## alpha-Cr2O3, +1.5% axial strain in the [11-20] direction
rigid-ion Morse (force field) results
elastic strain energy: 1.990 meV atom⁻¹
stress along the uniaxial loading direction (positive for tension): 4.375 GPa

## YSc4N5 (yttrium scandium nitride) in Immm, -3% biaxial strain parallel to (001)
PBE results
elastic strain energy: 31.83 meV atom⁻¹
average in-plane normal stress (+ tensile, − compressive): -14.29 GPa

## Au2In in P63/mmc
PET-OMAD-S (machine-learned potential) results
ΔH_f: -0.10 eV atom⁻¹

## W2Se3Te, two-dimensional crystal, +0.8% equibiaxial in-plane strain
PBE results
remark: doubtful
ionization potential: 4.80 eV